{"compound": "YTiN2", "space_group": "R-3m", "method": "PET-MAD-S 1.6 (machine-learned potential)", "incompressibility [GPa]": 197}
{"compound": "AuAg4Sn", "space_group": "C2/m", "method": "HSE06", "incompressibility [GPa]": 91}
{"compound": "K2GaScO4", "space_group": "P2/m", "method": "MACE-MPA-0 (machine-learned potential)", "incompressibility [GPa]": 100}
{"compound": "LuScV2O8", "space_group": "I-4m2", "method": "HISS", "incompressibility [GPa]": 162}
{"compound": "BaSr2CaPd", "space_group": "P4/mmm", "method": "PBEsol", "incompressibility [GPa]": 22}
{"compound": "ordered SrTe0.25Se0.75", "space_group": "R-3m", "method": "PET-OMat-S+D3(BJ) (machine-learned potential)", "incompressibility [GPa]": 42}
{"compound": "BaLaIr2Ge2", "space_group": "P4mm", "method": "PET-OMAD-S (machine-learned potential)", "incompressibility [GPa]": 63}
{"compound": "BaGa2Te4", "space_group": "P4/nbm", "method": "PET-OMAD-S (machine-learned potential)", "incompressibility [GPa]": 23}
{"compound": "Cd3InGa2P3Se3", "space_group": "Cm", "method": "PET-OMAD-S (machine-learned potential)", "incompressibility [GPa]": 61}
{"compound": "Hf2AlB6", "space_group": "P6/mmm", "method": "MACE-MPA-0 (machine-learned potential)", "incompressibility [GPa]": 183}
{"compound": "Mg3Hf2TiIr3Ga3", "space_group": "Imm2", "method": "PBEsol", "incompressibility [GPa]": 157}
{"compound": "ZrTaAlC", "space_group": "P6_3mc", "method": "PET-MAD-S 1.6 (machine-learned potential)", "incompressibility [GPa]": 135}
{"compound": "Sc6SbAs2Se3", "space_group": "C2/m", "method": "HSE06", "incompressibility [GPa]": 88}
{"compound": "Ta2SbAsO10", "space_group": "P-4", "method": "SevenNet-0 (machine-learned potential)", "incompressibility [GPa]": 62}
{"compound": "AgHSe", "space_group": "Aem2", "method": "LDA", "incompressibility [GPa]": 21}
{"compound": "VZr2", "space_group": "P6/mmm", "method": "PBEsol", "incompressibility [GPa]": 110}
{"compound": "Cu4Ge2SeSTe4", "space_group": "Cm", "method": "PBEsol", "incompressibility [GPa]": 63}
{"compound": "TlZrS2Cl", "space_group": "P21/m", "method": "PET-OMat-S (machine-learned potential)", "incompressibility [GPa]": 27}
{"compound": "Pd2RhAl3", "space_group": "P-3m1", "method": "PET-OMAD-S (machine-learned potential)", "incompressibility [GPa]": 167}
{"compound": "CrCo5", "space_group": "P4/mmm", "method": "MEAM (force field)", "incompressibility [GPa]": 195}
{"compound": "Ta2ZnAl", "space_group": "Amm2", "method": "HSEsol", "incompressibility [GPa]": 176}
{"compound": "Y5InN6", "space_group": "P2/m", "method": "PBEsol", "incompressibility [GPa]": 170}
{"compound": "Mg3Sc4Ru", "space_group": "P4/mmm", "method": "HSE06", "incompressibility [GPa]": 62}
{"compound": "MgZn8", "space_group": "I4/mmm", "method": "r2SCAN", "incompressibility [GPa]": 78}